Simulation summary

We ran transition-state theory on optB88-vdW//r2SCAN+rVV10 on the reaction MoCl5 → MoCl5* (between the inhibitors) at a full inhibitor layer of butanethiol (bound by BuSH → C4H9S* + ½ H2; 5.9 per nm²), less one molecule per cell, on bare Cu(100) (1.01 nm² cell, gas at 10 Pa) (remark: not checked against measurements; from a constrained structure, not a true saddle; the adsorbed precursor is ionized, so this holds only at about one per cell; the inhibitors move aside, over an unknown barrier; the reference layer relaxed to a lower form; the top may be a constrained point on the way into the layer; with estimated vibrations) and found that its Arrhenius activation energy for reaction from the adsorbed state (400 °C) is 0.50 eV, its log10 of the surface reaction rate constant relative to the adsorbed state, k in s⁻¹, T = 400 °C is 8.4 and its log10 of the site-normalized forward reaction rate in s⁻¹ at 400 °C, treating the reaction as irreversible is 4.1.

When the reaction O-H* + HfCl4 → O-HfCl3* + HCl at a full inhibitor layer of (dimethylamino)trimethylsilane (bound by SiMe3(NMe2) + H* → SiC3H9* + C2H7N; 2.5 per nm²), less one molecule per cell, on (101) surface of α-cristobalite SiO2 with 4.9 single Si-OH groups per nm² (1.63 nm² periodic slab, gas held at 10 Pa) is calculated with transition-state theory on ωB97M-V//r2SCAN+rVV10 (remark: not checked against measurements; from a constrained structure, not a true saddle; with estimated vibrations), the Arrhenius activation energy for reaction from the adsorbed state (250 °C) is 0.60 eV, the log10 of the surface reaction rate constant relative to the adsorbed state, k in s⁻¹, T = 250 °C is 7.3 and the log10 of the reactive sticking coefficient at 250 °C is 0.0.